DFT results

With r²SCAN, we obtain for RbKGa$_{2}$F$_{8}$ (No. 82) a hole mass (in the ab plane) of 44 m_e. With r²SCAN, we obtain for NaPbInF6 (P42nm) a mean electron mass of 1.50 electron masses. Calculations on Ba$_{3}$Ga$_{2}$ZrO$_{8}$ (No. 164) with r²SCAN shifted to the HSE06 gap yield a refractive index at 589 nm (across c) of 1.92 and a refractive index at 589 nm (along c) of 1.99. Calculations on Sr$_{2}$NiRhZn$_{6}$ (No. 225) with r²SCAN yield a volume of 20.8 Å³ per atom.